| formula | space group | system | method | result |
|---|---|---|---|---|
| MnPTe3 | - | 2D slab, in-plane εxx = εyy = +1.5% | LDA | avg. NN distance rNN 2.496 angstrom; vertical height h between the lowest and highest atoms 3.023 angstrom; min. Mn–1NN distance 2.575 angstrom; longest Mn–X distance (X = first-shell neighbor) 2.575 angstrom |
| Si4Ti3Zr | Pm, monoclinic | under +1.5% shear between [001] and [010] | PBE | avg. NN distance rNN 2.510 angstrom; min. Zr–1NN distance 2.638 angstrom; longest Zr–X distance (X = first-shell neighbor) 2.873 angstrom |
| GaIn2P3 | P3m1, trigonal | same cell size and shape as In2GaAs3 | PBE | avg. NN distance rNN 2.577 angstrom; ⟨d⟩ from the P site to its 4 NNs 2.621 angstrom |
| CdMg4O5 | I4/m, tetragonal | same cell size and shape as Mg4ZnO5 | PBE | avg. NN distance rNN 2.042 angstrom; ⟨d⟩ from the Cd site to its 6 NNs 2.230 angstrom |
| MoP2Zr | Imm2, orthorhombic | +1.5% [001] uniaxial strain, lateral dimensions fixed | PBEsol | avg. NN distance rNN 2.502 angstrom; min. P–1NN distance 2.442 angstrom; longest P–X distance (X = first-shell neighbor) 2.635 angstrom |
| CdMoO6Se | - | 2D slab, in-plane εxx = εyy = -1.5% | r2SCAN | avg. NN distance rNN 1.804 angstrom; vertical height h between the lowest and highest atoms 7.954 angstrom; min. Cd–1NN distance 2.203 angstrom; longest Cd–X distance (X = first-shell neighbor) 2.203 angstrom |
| PtTe4V | P2/m, monoclinic | under +2.25% shear between [100] and [010] | PBE+D3(BJ) | avg. NN distance rNN 2.690 angstrom; min. V–1NN distance 2.691 angstrom; longest V–X distance (X = first-shell neighbor) 2.725 angstrom |
| Se5Te3W4 | P3m1, trigonal | same cell size and shape as Pt4Se5Te3 | rev-vdW-DF2 | avg. NN distance rNN 2.648 angstrom; ⟨d⟩ from the W site to its 6 NNs 2.658 angstrom |
| GeHfO4 | P2_1/m, monoclinic | +3% [100] uniaxial strain, lateral dimensions fixed | PBEsol | avg. NN distance rNN 1.841 angstrom; min. O–1NN distance 1.749 angstrom; longest O–X distance (X = first-shell neighbor) 2.133 angstrom |
| GePTe2Ti | - | 2D slab, in-plane εxx = εyy = -2% | PBEsol | avg. NN distance rNN 2.635 angstrom; vertical height h between the lowest and highest atoms 6.953 angstrom; min. Ge–1NN distance 2.612 angstrom; longest Ge–X distance (X = first-shell neighbor) 2.840 angstrom |
| MnPtNi2 | Pmm2 | +2% biaxial strain in the (001) plane, other dimensions held | PBEsol | avg. NN distance rNN 2.541 angstrom; min. Mn–1NN distance 2.534 angstrom; longest Mn–X distance (X = first-shell neighbor) 2.754 angstrom |
| NbPdSe6Ta | - | 2D slab | LDA | avg. NN distance rNN 2.497 angstrom; vertical height h between the lowest and highest atoms 3.904 angstrom; cell parameter a 3.305 angstrom; unit cell dimension b 18.49 angstrom; ⟨d⟩ from the Se site to its 3 NNs 2.562 angstrom |